MS1 predicts that the (11$\bar{2}$0) face of ScSnO$_2$ (R$\bar{3}$m, #166) (9.6 Å thick film) has an electronic density of states near the Fermi level (within about 0.2 eV) of 0.109 states/eV per atom.